Simulation summary

Within DFT-HSE06, H at an O vacancy near the interface of SiO2 with the polar faces of 4H-SiC (d = 5.0 Å into a-SiO2 from interface 1, 4H-SiC(0001) Si face / a-SiO2) (remark: one site in one model) is found to have a total spin magnetisation in charge state -1 of 0.00 Bohr magnetons, a nearest-neighbor distance of the H atom, to Si, charge state -1 of 1.493 angstrom and a net atomic charge on the H atom from IAO population analysis, charge state -1 of -0.18 e.

interstitial O near the interface of Al2O3 on cation-terminated In0.5Ga0.5As(001) (0.8 Å into the In0.5Ga0.5As from interface 2, the lower cation-terminated (001) face of In0.5Ga0.5As against Al2O3, bonded to 1 As + 1 In at charge 0, bonded to 1 Ga + 2 In at charge -2) was studied in DFT-HSE06 (remark: one site in one model), where its total spin magnetisation in charge state -1 equals 1 Bohr magnetons, its nearest-neighbor distance of the O atom, to Ga, charge state -1 equals 1.898 angstrom, its net atomic charge on the O atom from IAO population analysis, charge state -1 equals -0.83 e and its maximum Hirshfeld spin moment on a single atom (As), charge state -1 equals 0.34 Bohr magnetons.

an isolated Ca atom dissolved interstitially in an amorphous Si-rich SiN:H dielectric (H atomic fraction 13%) (charge state 0, averaged over cells) was studied in DFT-r2SCAN (remark: the glass is a bond-switching model), where its net magnetic moment (spin) before the hop equals 0.0 Bohr magnetons, its distance between Ca and the closest neighboring atom in the initial configuration for migration equals 2.15 angstrom and its elastic strain energy of the glass network at the start of migration equals 4.93 eV.

Cd_B–V_N complex in free-standing monolayer h-BN was studied in DFT-HSE06 (remark: such sites, shapes and spins missed their lab check), where its total spin moment, charge state -1 equals 1 Bohr magnetons, its d_min(Cd–N) in charge state -1 equals 2.15 angstrom, its Bader charge of Cd for the defect in charge state -1 equals 0.59 e, its total spin moment, charge state -2 equals 0.0 Bohr magnetons, its d_min(Cd–N) in charge state -2 equals 2.26 angstrom and its Bader charge of Cd for the defect in charge state -2 equals 0.20 e.

Within DFT-HSE06, Ga replacing As near the interface between a HfO2 overlayer and GaAs(110) (5.2 Å from interface 1 toward the GaAs bulk, top (110) GaAs/HfO2 boundary, bonds to 4 Ga) (remark: one site in one model; its depth differs with its charge) is found to have a total spin magnetisation in charge state +2 of 0.00 Bohr magnetons, a length of the shortest bond formed by the Ga atom, with Ga, in the +2 charge state of 2.417 angstrom and a net atomic charge on the Ga atom from IAO population analysis, charge state +2 of 0.07 e.

Within DFT-HSE06, an N vacancy plus H close to the interface between HfO2 and the (0001) face of GaN (1.5 Å deep in GaN, interface 1, Ga-face (0001) GaN/HfO2) (remark: one site in one model; the passivant doesn't stay bonded at the defect; its depth differs with its charge) is found to have a total spin magnetisation in charge state +4 of 0.00 Bohr magnetons, a nearest-neighbor distance of the H atom, to O, charge state +4 of 1.020 angstrom and a net atomic charge on the H atom from IAO population analysis, charge state +4 of 0.37 e.

substitutional N on an O site with added F near the amorphous Al2O3/amorphous InGaZnO4 interface (at a depth of 2.5 Å in amorphous InGaZnO4 from interface 1) was studied in DFT-HSE06 (remark: one site in one model), where its total spin magnetisation in charge state +2 equals 0.00 Bohr magnetons.

one C atom + pristine 1L-MoS2 (1H phase, no substrate) (in the landing configuration) was studied in rev-vdW-DF2 on r²SCAN+rVV10 geometries, where its net spin moment equals 2 Bohr magnetons.